Calculated properties

HSE predicts that a N-on-Si antisite defect in β-silicon nitride (spin state with total moment 1 μB for defect charge +2 and 0 μB for defect charge +1) has a ΔQ in the one-dimensional configuration coordinate diagram (+2/+1) of 4.31 amu^½ Å and a maximum ionic displacement between the +2 and +1 charge states of 0.73 angstrom.